Calculated properties

lead sulfide PbS [Fm-3m, #225], shear displacement of 1/6[-1-12] across the (111) slip plane
functional: HSE06 on r2SCAN geometries
remark: not checked against measurements; the crystal is soft or unstable, so it depends on the cell's height
unstable stacking fault energy γ_usf with relaxation only normal to the slip plane: 322 mJ/m²
γ-surface energy at the full slip vector, atoms relaxed only perpendicular to the slip plane: 313 mJ/m²

Sn [I41/amd], slip by 1/2[1-11] on (011)
functional: LDA on r2SCAN geometries
remark: not checked against measurements
unstable stacking fault energy γ_usf with relaxation only normal to the slip plane: 369 mJ/m²